Calculated properties

orthorhombic Ba₂Al₆BiSb (#38)
functional: BLYP
remark: doubtful: it includes the strain energy of another functional's geometry
E_form: -0.31 eV per atom

cubic SrAl₂Y (#225)
functional: HSE06 hybrid DFT
E_form: -0.21 eV per atom

tetragonal CsRbS (#131)
functional: PBEsol+D3
E_form: -1.34 eV per atom

rhombohedral CaSrBiAsO₆ (#146)
functional: r2SCAN meta-GGA
E_form: -2.11 eV per atom

rhombohedral YAuO₂ (#166)
functional: LAK
E_form: -2.59 eV per atom

rhombohedral Ca₄N₂BrI (#166)
functional: DFT-LDA
E_form: -1.68 eV per atom

orthorhombic SrPtO₃ (#63)
functional: DFT (PBEsol)
E_form: -1.64 eV per atom

tetragonal BaCu₂Bi₂ (#129)
functional: AM05
E_form: -0.33 eV per atom

Cd3AsBr3 (Pm)
functional: OFR2
E_form: -0.73 eV per atom

triclinic BaSrB₂S₅ (#1)
functional: SevenNet-0 (machine-learned potential)
E_form: -1.22 eV per atom

rhombohedral Cd₃Sb₂S₄Te₂ (#166)
functional: r2SCAN+rVV10
E_form: -0.51 eV per atom

orthorhombic Mg₄S₂SeTe (#38)
functional: r2SCAN+SOC
E_form: -1.42 eV per atom